Calculations on the Cr_Al[0] defect in MnCrAlO4 spinel [Imma, #74] (supercell size: 28 atoms) with DFT (PBEsol) yield a total magnetic moment per cell of 5 Bohr magnetons and a highest spin moment of any atom of 3.935 Bohr magnetons.

With HSE06 hybrid DFT, we obtain for the v_Mo[0] defect (site 2 of 2) in Mo2VSe6 (molybdenum vanadium selenide) [Cm, #8] (supercell size: 27 atoms) (remark: doubtful: a missing or small moment may come from starting with too little spin, or none) a total magnetic moment per cell of 0.009 Bohr magnetons and a highest spin moment of any atom of 0.022 Bohr magnetons.

Calculations on the V_Se[0] defect (4-fold site) in Np2Se5 (neptunium selenide) [P4_2/nmc, #137] (supercell size: 28 atoms) with DFT-LDA (remark: doubtful) yield a total magnetic moment per cell of 28 Bohr magnetons.

With HISS, we obtain for the Zn_Al defect in Ce3AlC (cerium aluminum carbide) [Pm-3m, #221] (site fraction 1/8) (remark: doubtful) a total magnetic moment per cell of 26 Bohr magnetons.

Calculations on the C_Se defect (3-fold site) in rhombohedral Bi2Se3 (8.33% C doping) with r²SCAN+D3(BJ) (remark: doubtful: the moment doesn't fit the electron count, so bands are partly filled on this k-mesh) yield a total magnetic moment per cell of 1.335 Bohr magnetons and a highest spin moment of any atom of 0.762 Bohr magnetons.

With r2SCAN meta-GGA, we obtain for a neutral I vacancy in Cs2PtI6 [Fm-3m] (36-atom cell) a total magnetic moment per cell of 0.999 Bohr magnetons and a highest spin moment of any atom of 0.402 Bohr magnetons.

With DFT (PBEsol), we obtain for the Hg_Tl defect in Tl2SnF2Cl4 [C2/m, #12] (site fraction 1/8) a total magnetic moment per cell of 0.999 Bohr magnetons and a highest spin moment of any atom of 0.366 Bohr magnetons.

With HSEsol, we obtain for Zn substituting for Cu in CuAl2O4 [I41/amd] (1 in 4) a total magnetic moment per cell of 3 Bohr magnetons and a highest spin moment of any atom of 0.813 Bohr magnetons.

With DFT-LDA, we obtain for the Pb_Zn defect in chalcopyrite-type ZnSnSb2 (site fraction 1/10) (remark: doubtful) a total magnetic moment per cell of 0.436 Bohr magnetons and a highest spin moment of any atom of 0.074 Bohr magnetons.

Calculations on the N_O defect in Sr2HfCoO6 (strontium hafnium cobalt oxide) [I4/mmm, #139] (site fraction 1/18) with HSE06 hybrid DFT yield a total magnetic moment per cell of 4 Bohr magnetons and a highest spin moment of any atom of 0.985 Bohr magnetons.

Calculations on the Ni_Al defect in sodalite-type Ca4Al6O13 (site fraction 1/12) with rMS-RPBEl yield a total magnetic moment per cell of 3 Bohr magnetons and a highest spin moment of any atom of 1.982 Bohr magnetons.

Calculations on the P_O defect (site 1 of 3) in theta-Al2O3 (site fraction 1/36) with DFT (PBEsol) yield a total magnetic moment per cell of 1 Bohr magnetons and a highest spin moment of any atom of 0.348 Bohr magnetons.

With r²SCAN+rVV10, we obtain for the P_Te defect (5-fold site) in Ba2SnTe3 (barium tin telluride) [P-1, #2] (site fraction 1/18) a total magnetic moment per cell of 1 Bohr magnetons and a highest spin moment of any atom of 0.155 Bohr magnetons.

Calculations on the Cr_Al defect in Ta2AlC MAX phase (site fraction 1/8) with HSE06 hybrid DFT (remark: doubtful) yield a total magnetic moment per cell of 3.683 Bohr magnetons.

With r2SCAN meta-GGA, we obtain for a neutral Al vacancy (site 1 of 3) in In2Ga2Al3N7 [R3m] (42-atom cell) a total magnetic moment per cell of 3 Bohr magnetons and a highest spin moment of any atom of 0.607 Bohr magnetons.

With DFT (PBEsol), we obtain for the Fr_i[0] defect in FrMnSb (francium manganese antimonide) [P4/nmm, #129] (supercell size: 24 atoms) a total magnetic moment per cell of 0.997 Bohr magnetons and a highest spin moment of any atom of 3.863 Bohr magnetons.